DFT results

r2SCAN+rVV10 run on a free-standing (010) film of 6 cation layers cut from polar orthorhombic (Pca21) ZrO2, polar axis c, 2×1 cell, bare, doped with 1 Sr for Zr and 1 O vacancy per 54 Å² cell, dopants in the outermost cation layer (remark: not checked against measurements) finished: mean effective coordination number of Sr = 4.8, mean bond length of Sr = 2.498 Å, mean Bader charge of Sr = 1.65 e, shortest distance from Sr to O vacancy = 1.78 Å, mean change in the bond vectors far from the dopants = 0.02 Å